HfTiSSe3, vanadium atom occupying a titanium lattice site in a sheet, 1 out of 6 / r2SCAN meta-GGA (remark: doubtful: the moment doesn't fit the electron count, so bands are partly filled on this k-mesh) / calculated gap between filled and empty levels 0.000 eV
MnPd4Al5 [P4/mmm], (110) surface, 8.5 Å film / DFT (PBEsol) / mean distance to the nearest neighbour 2.549 Å / distance between the film's outermost nuclei 6.599 Å / shortest distance between two atoms 2.467 Å
Cd4AlGa3Bi4Te4 [R3m] / SevenNet-0 (machine-learned potential) / volume 35.3 Å³ per atom
Ag2CuAl9 [P-3], Cu_{Ag}⁰ center, 36-atom host supercell, chemical potentials taken from the elemental phases / DFT-LDA (remark: doubtful: it includes the strain energy of another functional's geometry) / formation energy -0.09 eV
Cd4Hf3SnO12 [P-1] / DFT (PBEsol) / volume 12.3 Å³ per atom
(010) HgZnS2 surface [Pmc21], film 6.9 angstroms in thickness / vdW-DF-C09 / surface energy 0.46 J/m²
BaAu2AgGa [I-4m2], V_{Ga}⁰ center, 25-atom host supercell, chemical potentials taken from the elemental phases / r2SCAN meta-GGA / formation energy 0.77 eV
Pb2TiRuO6 [Pm] / SCAN+rVV10 / volume 13.7 Å³ per atom